formula & space group & case & theory & calculated band gap [eV] \\
\hline
Mg4Nb2S9 & P63/m & - & LAK & 2.08 \\
RaSrCaFeS6 & F-43m & ferromagnetic configuration & HSE03 & 0.00 \\
ordered Mg0.5Zn1.5MnSSe2 & Cm & using the MgZn3Cd2S2Se4 cell parameters & PBEsol & 0.65 \\
Ba2Sr2TiGeS8 & Pm & - & MS1 & 2.69 \\
Na2UF8 & I4/mmm & +1.2% isotropic strain within the (001) plane & r2SCAN & 3.21 \\
Rb2AgTlF6 & Fm-3m & - & MN15-L & 0.71 \\
Ag3Ir2Co5 & P3m1 & - & PBEsol+DMFT & 0.00 \\
TiCo6Si5 & Cmmm & at a pressure of 1.5 GPa & r2SCAN & 0.00 \\
Hf4ZrFe5 & P4/mmm & - & vdW-DF-cx+SOC & 0.00 \\
Ba2PtNiO6 & Fm-3m & - & PBEsol+SOC & 0.00 \\
BaPt2B2 & I4/mmm & - & WC & 0.00 \\
C8H18N4O6 & P21/c & at a pressure of 0.5 GPa & r²SCAN+D3(BJ) & 3.93 \\
hexagonal SrNiO3 & P63/mmc & +0.8% biaxial strain in the (11-20) plane & PBEsol & 1.02 \\
ordered In0.25Ga0.75P0.25Sb0.75 & Amm2 & -1.5% isotropic strain within the (100) plane & PBE0 & 1.29 \\
Sc4Ag2LiAl & R-3m & - & LDA & 0.00 \\
SrScF5 & Immm & - & r2SCAN & 7.22 \\